First-principles data

Task: estimate the WC result for A15 Mo$_3$Pt (Pm$\bar{3}$n) (-2.4% uniaxial strain along [111]).
Answer: D(E) averaged from about 0.2 eV below to about 0.2 eV above E$_F$ 0.990 states/eV per atom

Task: estimate the LDA result for Ni2In-type Cu$_2$In (on the lattice of Ni2In).
Answer: D(E) averaged from about 0.2 eV below to about 0.2 eV above E$_F$ 0.180 states/eV per atom

Task: estimate the GGA-PBEsol result for WMoRu5Ir (Amm2) (+1.2% shear strain between [100] and [001]).
Answer: D(E) averaged from about 0.2 eV below to about 0.2 eV above E$_F$ 0.843 states/eV per atom, energy difference ΔE with respect to the unstrained lattice 1.249 meV/atom and τ$_{shear}$ 2.382 GPa

Q: What does GGA-PBE give for Ti3CN2 (Immm)?
A: The D(E) averaged from about 0.2 eV below to about 0.2 eV above E$_F$ is 0.370 states/eV per atom, the intraband plasma frequency ω$_p$ (isotropic average) is 6.059 eV and the ρ × λ (directional average) is 8.376 10⁻¹⁶ Ω m².

Q: What does GGA-PBEsol give for InVC2 (P3m1) (+2% uniaxial strain along [0001]) (remark: doubtful)?
A: The D(E) averaged from about 0.2 eV below to about 0.2 eV above E$_F$ is 0.373 states/eV per atom.

Task: estimate the LDA result for Na$_3$Sb (Pmm2) (remark: doubtful).
Answer: D(E) averaged from about 0.2 eV below to about 0.2 eV above E$_F$ 0.218 states/eV per atom and mean Fermi velocity ⟨v$_F$⟩ 6.901 10⁵ m/s

Task: estimate the PBE+D3(BJ) result for LiCuF$_2$ (P4/mmm) (remark: doubtful).
Answer: D(E) averaged from about 0.2 eV below to about 0.2 eV above E$_F$ 0.187 states/eV per atom

Q: What does LDA (VWN) give for Tc (Im$\bar{3}$m)?
A: The D(E) averaged from about 0.2 eV below to about 0.2 eV above E$_F$ is 1.437 states/eV per atom and the mean Fermi velocity ⟨v$_F$⟩ is 5.712 10⁵ m/s.